First-principles data

Within r2SCAN, Cs2Cd2OSe2 (space group C2/m, monoclinic) is found to have a volume of 30 Å³ per atom.
Within HSE06, GdScO2 (space group R-3m, rhombohedral) is found to have a volume of 17 Å³ per atom.
Within HSE06, CrFe2Ir9 (space group P-3m1) is found to have a volume of 14 Å³ per atom.
Within r2SCAN, Li2TlGaTe4 (space group I-4) (+1% uniaxial strain along [001]) is found to have a volume of 32 Å³ per atom.